Calculated properties

crystal  space group  functional  result
monoclinic MgCr(CO3)2  No. 13  r²SCAN+U+rVV10  calculated smallest direct gap 1.67 eV
cubic Fr2KInCl6  No. 225  HSEsol  calculated smallest direct gap 5.09 eV; ρ 4.14 g/cc; energy relative to the most stable decomposition products -17 meV atom⁻¹
VO2F  P1  r²SCANh  calculated smallest direct gap 3.25 eV; ρ 3.68 g/cc; energy relative to the most stable decomposition products 22 meV atom⁻¹
monoclinic K2NiO3  No. 15  r2SCAN  calculated smallest direct gap 0.97 eV
trigonal CaMgMnN2  No. 164  HSE06  calculated smallest direct gap 1.48 eV; ρ 3.75 g/cc; energy relative to the most stable decomposition products -20 meV atom⁻¹
tetragonal K3SrF5  No. 129  r2SCAN  calculated smallest direct gap 6.10 eV
monoclinic SrCaFeNbO6  No. 9  HSE06  calculated smallest direct gap 3.25 eV
monoclinic Lu2Zn2O5  No. 10  r2SCAN  calculated smallest direct gap 2.17 eV